Compound, System, Method, Remark, net Bader charge of the lower W normalized to interface area [e/nm²], σ_Bader(Ta3SiN2) [e/nm²], "σ_Bader(W, top) [e/nm²]"
the bcc W(110) / about 10 Å of melt-quenched Ta3SiN2 / bcc W(110) junction, "the lowest in energy of 3 small samples, listed from the bottom up, close-packed rows parallel", r2SCAN, a learned potential made the glass, 2.3, -3.0, 0.7